Computed values

When Mg2ZnS3 (space group #9) is calculated with HSE06 hybrid DFT, the κph(300 K) along a from HSE06 Boltzmann transport calculations is 13.43 W/mK, the phononic thermal conductivity κph parallel to the crystallographic b axis at room temperature from the BTE at the HSE06 level is 11.61 W/mK, the c-axis lattice thermal conductivity at room temperature from the Boltzmann transport equation with HSE06 is 13.70 W/mK, the cutoff MFP giving half of the total lattice thermal conductivity at room temperature by the BTE with the HSE06 hybrid functional is 111.3 nm, the Tr(κL)/3 of the isotope-pure crystal at room temperature from the phonon Boltzmann equation with HSE06 is 13.29 W/mK and the relative contribution of four-phonon processes to the scattering of heat-carrying modes at room temperature, from the Boltzmann transport equation with HSE06 is 7.9 %.

We ran r2SCAN meta-GGA on Sr3SiO5 (space group P63mc) and found that its formation energy from the elements is -3.18 eV/atom.

We ran HSE06 hybrid DFT on BaAu2Se2 (space group #141) and found that its formation energy from the elements is -1.02 eV/atom.

When AgZn2InTe4 (space group #82) (temperature: 300) is calculated with r2SCAN meta-GGA, the lattice thermal conductivity along [001] at room temperature obtained by solving the BTE with r2SCAN force constants is 3.73 W/mK.